Calculations on C_B in BN [F-43m] (total magnetization (μB): 1 for q = 0, 0 for q = -1) with HISS (remark: one charge is never the lowest (negative U); from an extrapolated curve; such barriers missed their lab check, and real ones can be far lower) yield a classical barrier for hole capture at charge state -1 (configuration-coordinate diagram) of 1.17 eV.

With r2SCAN+rVV10//rev-vdW-DF2, we obtain for Rh(cod)Cp adsorbed on Rh(211) precovered with 7.3 CO per nm² (1.78 nm² cell, cod: 1,5-cyclooctadiene) (remark: the same calculation in rev-vdW-DF2 missed its lab check on clean surfaces; the slab's lower magnetic state isn't used) a formation energy (against Rh(cod)Cp(g)) of -2.58 eV and a change in adsorption energy relative to the clean surface (positive = weaker binding) of 1.19 eV.